Calculated properties

Compound, Functional, Shortest adatom–Ru bond length at the saddle point of the hop with the lowest activation energy [Å], Height above the topmost atom of the clean surface at the saddle point of the lowest-barrier hop [Å], net atomic charge from Bader analysis at the saddle of the easiest hop [e], Absolute Hirshfeld spin moment of the adatom at the saddle point of the easiest hop [Bohr magnetons]
a single Ni adatom on Ru(0001) under 1.5% of biaxial compression, r2SCAN+rVV10, 2.36, 1.90, 0.11, 0.96